{"compound": "ordered PbSn2ZnSe0.5S3.5", "space_group": "#1", "method": "sX-LDA", "remark": "doubtful: it includes the strain energy of another functional's geometry", "mixing energy relative to PbSn2ZnS4 and PbSn2ZnSe4 in the Cm structure [meV/atom]": 2.054}
{"compound": "CrMoV2", "space_group": "#225", "system": "(110) facet, slab thickness = 8.4 Å", "method": "LDA", "remark": "doubtful: it includes the strain energy of another functional's geometry", "surface energy [J/m2]": 3.1}
{"compound": "Nb5W3", "space_group": "Cmmm", "method": "HSE06", "calculated band gap E_g [eV]": 0.0}
{"compound": "zircon-type VHoO4", "method": "r2SCAN", "largest local spin magnetic moment μ_spin [μ_B]": 3.889}
{"compound": "chalcopyrite ZnSiSb2", "system": "(110) facet, slab thickness = 6.4 Å", "method": "HSE06", "conduction band minimum below the vacuum level [eV]": 4.8}
{"compound": "Han purple (CuBaSi2O6)", "space_group": "#139", "system": "neutral interstitial H (H_i), 40-site supercell", "method": "r²SCAN+D4", "total magnetization of the cell [μ_B]": 5, "largest local spin magnetic moment μ_spin [μ_B]": 0.882}
{"compound": "ZrRh2Cu", "space_group": "Fm-3m", "system": "Ni substituting for Cu, 1 in 8", "method": "r2SCAN", "lattice constant a [Å]": 6.215, "average distance from the dopant site to its 8 nearest neighbors [Å]": 2.662, "change in average atomic volume [%]": -0.071}
{"compound": "SnCoMg2", "space_group": "#194", "method": "N12", "remark": "doubtful: it includes the strain energy of another functional's geometry", "formation enthalpy [eV atom⁻¹]": -0.2}
{"compound": "MoW2Ge2Si4", "space_group": "#107", "method": "SevenNet-l3i5 (machine-learned potential)", "volume per atom [Å^3/atom]": 14}
{"compound": "Ru2FeSc3Si3", "space_group": "#38", "method": "r2SCAN", "magnetic moment [μB per atom]": 0.1}
{"compound": "MgSiPAs", "space_group": "#9", "system": "(010) facet, slab thickness = 4.1 Å", "method": "HISS", "calculated band gap E_g [eV]": 2.2}
{"compound": "PdTe", "space_group": "#166", "system": "neutral Te vacancy defect (Vac_Te), in the tellurium-rich limit, using a cell of 28 atoms", "method": "HSE06", "remark": "doubtful: it includes the strain energy of another functional's geometry", "formation energy [eV]": 1.2}
{"compound": "Cu7Ni2", "space_group": "#162", "system": "neutral Ni vacancy defect (Vac_Ni), 27-site supercell", "method": "BEEF-vdW", "density of states within about 0.4 eV of the Fermi energy [states/eV per atom]": 0.524}
{"compound": "Rh2MgCa2", "space_group": "#127", "system": "(100) facet, slab thickness = 6.9 Å", "method": "TM", "density of states within about 0.2 eV of the Fermi energy [states/eV per atom]": 0.499}
{"compound": "Ga2CuInO4", "space_group": "#187", "method": "SevenNet-0 (machine-learned potential)", "bulk modulus [GPa]": 118}
{"compound": "ordered Hf0.4Zr0.6Se1.4Te0.6", "space_group": "#8", "method": "HSE06+D3(BJ)", "calculated minimum direct band gap [eV]": 0.353}